DFT results

CuLa2Pd4Zn3 (P-4m2) was studied in r2SCAN meta-GGA, where its bulk modulus equals 102 GPa.
Within r2SCAN meta-GGA, Cu2GaPt3 (Cmmm) is found to have a bulk modulus of 211 GPa.
Within r2SCAN meta-GGA, WPd2 (I4/mmm) is found to have a bulk modulus of 227 GPa.
NbCo3Ga2 (P4/mmm) was studied in r2SCAN meta-GGA, where its bulk modulus equals 160 GPa.
Hg2Sr (P6/mmm) was studied in r2SCAN meta-GGA, where its bulk modulus equals 37 GPa.
Within r2SCAN meta-GGA, PtRuZr6 (I4/mmm) is found to have a bulk modulus of 122 GPa.
AgSbTe (C2/m) was studied in r2SCAN+rVV10, where its bulk modulus equals 52 GPa.
Within r2SCAN meta-GGA, MnP-type GePd is found to have a bulk modulus of 137 GPa.
NiN2Se2 (C2/m) was studied in r2SCAN+rVV10, where its bulk modulus equals 22 GPa.
Within r2SCAN meta-GGA, LaY4Sc (C2/m) is found to have a bulk modulus of 36 GPa.
ScMoGa (Imma) was studied in r2SCAN meta-GGA, where its bulk modulus equals 136 GPa.
Within r2SCAN meta-GGA, Pd5Si3 (C2/c) is found to have a bulk modulus of 172 GPa.
AgMgO4V (I-4) was studied in r2SCAN meta-GGA, where its bulk modulus equals 61 GPa.
Within r2SCAN meta-GGA, V12P7 (P-6) is found to have a bulk modulus of 211 GPa.
Within r2SCAN+U, Mg7NiO8 (P4/mmm) is found to have a bulk modulus of 171 GPa.
Bi2Sb2Sr5 (Cmce) was studied in r2SCAN+rVV10, where its bulk modulus equals 34 GPa.